Simulation summary

* Hg2Cd3SeS4 (I-4m2): r²SCAN+rVV10 net magnetization 0.00 μB per atom
* LaPN2 (C2/c): r2SCAN meta-GGA largest eigenvalue of κ_lat (r2SCAN, phonon BTE, T = 300 K) 6.20 W/(m K)